Calculated properties

Crystal & Symmetry & Theory & Result \\
\hline
TaCr₃Pt₁₂ & #123 & DFT-r2SCAN & mean atoms-in-molecules (AIM) charge on Ta 1.88 e; mean atoms-in-molecules (AIM) charge on Cr 1.17 e; mean atoms-in-molecules (AIM) charge on Pt -0.45 e \\
TaPdP2 & Pnma & DFT-r2SCAN & mean atoms-in-molecules (AIM) charge on Ta 1.58 e; mean atoms-in-molecules (AIM) charge on Pd -0.13 e; mean atoms-in-molecules (AIM) charge on P -0.72 e \\